formula  space group  case  experimental value  method  remark  electron affinity [eV]
SbTeCl  -  neutral Sb vacancy in a sheet, 36-atom cell  -  DFT (LDA)  doubtful  5.35
BeTl₂SiTe₄  -  (100)-oriented slab, ~8 Å thick, indexed on the ordered crystal's axes  -  DFT-PBEsol  -  4.80
scheelite LaNbO₄  -  (101) surface plane, film 14.6 angstroms in thickness  -  r2SCAN+rVV10+SOC  -  0.91
pyrite-type MgTe₂  Pa3̄  (110) surface plane, film 7.4 angstroms in thickness  -  HSE06@PBE  -  3.57
HgSnSe  P3m1  (112̄0) surface plane, film 6.2 angstroms in thickness  -  DFT (LDA)  -  3.75
In₅N₄P  R3m  (112̄0) surface plane, film 3.6 angstroms in thickness  -  DFT (LDA)  -  4.24
MgSn4ZnO6  Cm  sheet, 2 layers  -  HSE06+D3  doubtful  3.09
WMo2Se3Te3  -  sheet  -  DFT (LDA)  doubtful  3.84
ordered Cd₀.₅Zn₀.₅GeO₃  C2/c  (001) surface plane, film 10.6 angstroms in thickness  -  BEEF-vdW  -  5.30
InP  P4₂/mnm  (100) surface plane, film 10.8 angstroms in thickness  InP (F-43m): electron affinity 4.3 eV ((100) face, cleaned and annealed surface, UV photoemission)  HSE12s  -  3.84
GaAl₂BN₄  I4̄  (100) surface plane, film 10.6 angstroms in thickness  -  mTASK  doubtful: a missing or small moment may come from starting with too little spin, or none  5.48
CsVSSe2  P-1  (100) surface, 10.9 Å film  -  DFT (r2SCAN)  -  3.71
ordered Cd₀.₅Zn₀.₅S  Pmn2₁  (100) surface plane, film 7.9 angstroms in thickness  -  DFT (r2SCAN)  -  3.76
pucherite (BiVO₄)  -  (010) surface plane, film 5.9 angstroms in thickness  -  HISS  -  4.21
MgZn₅Se₄Te₂  P31m  (101̄0) surface plane, film 18.5 angstroms in thickness  -  hybrid DFT (HSE06)  -  3.49
BaNiO2  Cmcm  (100) surface, 11.3 Å film  -  hybrid DFT (HSE06)  -  2.35
Sc₂S₃  -  atomically thin sheet  -  HSEsol  -  4.83
ordered MoS₁.₂₅Se₀.₅Te₀.₂₅  Pm  atomically thin sheet, 3L  -  vdW-DF-cx  doubtful  3.79
FrLuSe₂  -  (112̄0)-oriented slab, film thickness ~8 Å, plane indexed on the ordered lattice, Rb replacing the outermost Fr atoms  -  HSEsol  -  2.15
ordered Cd₀.₈Zn₀.₂O  R3m  (112̄0) surface plane, film 5.2 angstroms in thickness  -  DFT-PBEsol  -  4.74
Cs₂TeCl₄Br₂  I4/mmm  (100) surface plane, film 11.3 angstroms in thickness  -  rSCAN  -  3.77
ordered Cd₀.₂Hg₀.₈Se₀.₆Te₀.₄  Imm2  (100) surface plane, film 8.9 angstroms in thickness  -  hybrid DFT (HSE06)  -  4.38
Ga2SSeTe  Cc  (010) surface, 10.3 Å film  -  DFT (r2SCAN)  -  4.27
InGeTe₃  P3̄1m  atomically thin sheet, 4L  -  r2SCAN+D3(BJ)  -  4.58